{"compound": "rock-salt erbium monosulfide", "system": "+2.4% uniaxial strain along [001]", "method": "PBE", "remark": "not the ground state", "density ρ [g/cm³]": 7.502, "mean NN distance [Å]": 2.781, "minimum first-shell coordination distance d_min of S [Å]": 2.781, "first-shell S bond distance (max.) [Å]": 2.852, "mean lateral strain ε_lat [%]": -0.139, "measured": "unstrained ErS (Fm-3m): density = 8.38 g/cm³"}
{"compound": "LuYLa2O6", "space_group": "Pm", "method": "PBE", "density ρ [g/cm³]": 7.060, "mean NN distance [Å]": 2.276, "lattice constant a [Å]": 5.960, "lattice parameter b [Å]": 3.784, "conventional unit cell angle β [deg]": 90.74}
{"compound": "V2Ni", "space_group": "Fm-3m", "method": "PBEsol", "density ρ [g/cm³]": 6.367, "mean NN distance [Å]": 2.387, "lattice constant a [Å]": 5.512, "⟨d⟩ from the V site to its 4 NNs [Å]": 2.387}
{"compound": "hcp elemental barium", "method": "PBEsol", "density ρ [g/cm³]": 3.909, "mean NN distance [Å]": 4.348, "lattice constant a [Å]": 4.348, "unit-cell edge length c [Å]": 7.127, "shortest interatomic distance involving Ba [Å]": 4.348, "measured": "Ba (Im-3m): density = 3.6 g/cm³ (298 K, from structural data)"}
{"compound": "cubic potassium hexabromostannate(IV)", "method": "r2SCAN", "density ρ [g/cm³]": 3.734, "mean NN distance [Å]": 2.870, "lattice constant a [Å]": 10.64, "⟨d⟩ from the Sn site to its 6 NNs [Å]": 2.616, "measured": "a = 10.5 Å (J1_1 (K2PtCl6 type), diffraction); K2SnBr6 (phase not stated): density = 3.783 g/cm³"}
{"compound": "BaZr3O6", "space_group": "R32", "method": "PBEsol", "density ρ [g/cm³]": 6.205, "mean NN distance [Å]": 2.113, "lattice constant a [Å]": 5.967, "unit-cell edge length c [Å]": 13.20, "mean first-shell distance at the Zr site [Å]": 2.149}
{"compound": "Nb4Li5O8", "space_group": "F-43m", "method": "PBE", "density ρ [g/cm³]": 5.461}
{"compound": "ordered In0.5Ga0.5P", "space_group": "Pmn21", "system": "Pm order with 50% unlike pairs", "method": "PBE", "density ρ [g/cm³]": 4.351, "mean NN distance [Å]": 2.429}
{"compound": "Zn2ScTe3H", "space_group": "P-6m2", "method": "PBEsol", "density ρ [g/cm³]": 6.675, "mean NN distance [Å]": 2.636, "lattice constant a [Å]": 3.878, "unit-cell edge length c [Å]": 10.69, "⟨d⟩ from the H site to its 3 NNs [Å]": 2.239}
{"compound": "ordered TiS1.5Se0.5", "space_group": "P3m1", "method": "PBE+D3(BJ)", "density ρ [g/cm³]": 3.947, "mean NN distance [Å]": 2.448, "lattice constant a [Å]": 3.344, "unit-cell edge length c [Å]": 11.77, "⟨d⟩ from the Ti site to its 6 NNs [Å]": 2.462}
{"compound": "GaAl2K", "space_group": "F-43m", "method": "PBEsol", "density ρ [g/cm³]": 3.174, "mean NN distance [Å]": 3.024, "lattice constant a [Å]": 6.984, "⟨d⟩ from the Al site to its 8 NNs [Å]": 3.024}
{"compound": "SbB2N3", "space_group": "P-3m1", "method": "rev-vdW-DF2", "density ρ [g/cm³]": 4.189, "mean NN distance [Å]": 1.724, "lattice constant a [Å]": 2.737, "unit-cell edge length c [Å]": 22.65, "⟨d⟩ from the Sb site to its 3 NNs [Å]": 2.012}